Computed values

Formula; Symmetry; Case; Method; Vacuum work function [eV]
BaLa3; P4/mmm; (110) surface, 13.1 Å film; r²SCAN; 2.5